First-principles data

HSE06 gives V_O near the Al2O3/GaN(0001) interface (2.7 Å into the amorphous Al2O3 from interface 1, the Ga face, (0001), of GaN against Al2O3, total charge +2, reaction: H in the O vacancy + H on a nearby anion → the vacancy + H2) (remark: one path at one site in one model; not checked against measurements) an ETS − EIS of 0.26 eV, a barrier height for the reverse reaction of 0.67 eV and an energy change of the reaction (products minus reactants) of -0.41 eV.

HSE06 predicts that the Y_Al-Vac_O associate in sapphire (aluminum(III) oxide) (lowest-energy structure taken separately for each charge) (remark: not checked against measurements) has a P_min (q = 0), lowest principal value of the elastic dipole tensor Pij (P > 0 for expansion) of 8.4 eV, a P2 (q = 0), elastic dipole tensor eigenvalue with P1 ≤ P2 ≤ P3 (positive for expansion) of 18.3 eV and a highest principal component of the elastic dipole tensor, P_max (charge state 0, positive for expansion of the host) of 19.5 eV.

r2SCAN+rVV10 gives a lone S ad-atom directly on InAs(110), with no layer in between an adatom–As bond length (shortest) at the most stable site of 2.29 Å, an adatom z coordinate at its ground-state site, with the clean surface's topmost atom at z = 0 of 0.82 Å, a Bader charge q in the most favorable site of -0.75 e and an abs(μ_spin) on the adatom (Hirshfeld, lowest site) of 0.00 Bohr magnetons.

BEEF-vdW on rescaled rev-vdW-DF2 geometries gives a single Rh_Si substitution in the top atomic plane of the Si-terminated (021) surface of C49-TiSi2 (a < c < b axis convention, Rh leaves the site on relaxation) (remark: the same calculation in rev-vdW-DF2 missed its lab check on pure metals; the real surface would probably be partly covered by its own adatoms; not fully relaxed) a Rh_Si defect formation energy with chemical potentials from solid Rh and solid Si of 0.05 eV and a segregation energy ΔE_seg referenced to a like site 5.4 Å beneath the surface (negative values favour this site) of -0.60 eV.

PBE0-D3(BJ)/SMD//B3LYP-D4 gives the aqueous cleavage of the B-O bond of B(OH)2-OSi(OH)3 (a cluster model of borosilicate glass) by F⁻ (2 further explicit waters, etchant at 1 mol/L, associative path) (remark: this method missed its lab check) a Gibbs free energy of association of the separated reactants into the reactant complex at 25 °C of -14.7 kJ mol⁻¹, a Gibbs energy of activation Δ‡G for TS1 measured from the isolated reactants (formation of the B-F bond, 25 °C) of 19.2 kJ mol⁻¹, a Gibbs free energy of the intermediate (adduct) relative to the separated reactants at 25 °C of -13.1 kJ mol⁻¹, a G_rel(TS2) at 25 °C (B–O bond rupture, isolated reactants = 0) of 59.8 kJ mol⁻¹ and a free energy of the product complex with respect to the isolated reactants at 25 °C of -10.2 kJ mol⁻¹.

r2SCAN on HSE06 geometries predicts that the Mg_Ga-Mg_Ga associate in monoclinic gallium sesquioxide (charge 0, spin 1, on the Ga site with 4 O at a mean 1.84 Å and the Ga site with 6 O at a mean 2.00 Å, about C1 symmetry, nucleus: O with 2 Ga at 1.90 to 2.05 Å and 1 Mg at 1.99 Å, 3.17 Å from the atom with the most spin) has a ¹⁷O quadrupolar coupling constant CQ of -8.17 MHz and an atomic spin population (Voronoi partitioning) of 0.617 electrons.

r2SCAN+rVV10 gives wurtzite GaN with Zn on 8.33% of the cation sites and Hf on 8.33% of the cation sites ((0001) film at +2% biaxial strain, one quasi-random Ga40Zn4Hf4N48 cell, uniform polarization reversal through the layered hexagonal structure) (remark: this method missed its lab check; real films switch at far lower fields) an intrinsic Ec from the steepest slope of the path (forward) of 29.9 MV/cm and an Ec,int from the path's maximum slope, backward direction of 30.0 MV/cm.

DD-r2SCAN gives the F_O-In_Hf associate in m-hafnium(IV) oxide (at the O site with 3 Hf neighbors (average distance 2.08 Å), spin moment 1 μB in the -1 charge state and 0 μB in the -2 charge state) (remark: one charge is never the lowest (negative U); it has rearranged away from the named sites; one vibration describes it poorly; such values missed their lab check) a S (q = -1, from the q = -2 geometry) of 93, an effective vibrational quantum ħΩ at charge -1 along the generalized coordinate Q between charge states -1 and -2 of 23 meV and an effective vibrational quantum ħΩ at charge -2 along the generalized coordinate Q between charge states -1 and -2 of 25 meV.

DD-PBE0 on HSE06 geometries gives the F_O-F_O associate in hafnon (hafnium(IV) silicate) (charge +1, spin 1/2, about C2 symmetry, nucleus: O with 1 Si at 1.63 Å and 2 Hf at 2.19 to 2.24 Å, 1.63 Å from the atom with the most spin, mean of 2 alike) (remark: this charge is never the stable one; the sign means little, as η is near 1) a ¹⁷O quadrupolar coupling constant CQ of -3.37 MHz.

r2SCAN gives an O atom (bonded to 2 In and 1 Zn; 3.76 Å from the defect) at two interstitial H from a split H2 (charge 0; as one H on metal and a hydroxyl; the metals nearest to either H are In at 1.9 Å, Zn at 2.4 Å, Zn at 2.4 Å, Zn at 2.5 Å and Zn at 2.5 Å) in amorphous InGaZnO_x (In/Ga/Zn molar ratio 2/1/2) (remark: not checked against measurements; a learned potential made the glass; with the core hole its sign may differ) an initial-state oxygen 1s core-electron binding energy minus its mean value in the film without defects of -0.67 eV and an O 1s binding energy shift without final-state effects, relative to the same atom in the absence of the defect of -0.03 eV.

r2SCAN predicts that Bi diffusion along the coincidence interface of Cu(111) with bcc Ta(110) (heterointerface cell of 14:10 surface cells at 10.2°, Ta lattice strained to fit by 3.1% and -2.7%) (remark: this method missed its lab check; an idealized interface) has an activation enthalpy of diffusion in the [-101] direction, including any defect formation enthalpy of 1.49 eV, an activation enthalpy of diffusion in the [1-21] direction, including any defect formation enthalpy of 1.49 eV, a minimum activation energy over directions, referenced to bulk diffusion of 0.03 eV and an Ea,gb(min) − Ea,bulk + ΔE_seg of -0.62 eV.

harmonic transition-state theory on rev-vdW-DF2 gives the reaction MoCp2Cl2* + Al* → MoCp2Cl* + AlCl* on Mo(110) (remark: this method missed its lab check on barriers; an adsorbate's ring lies on the surface, and has nearly left its metal; further bonds break past the saddle) a log10 of the reverse rate constant in s⁻¹ at 300 °C, per site at unit coverages of -13.7.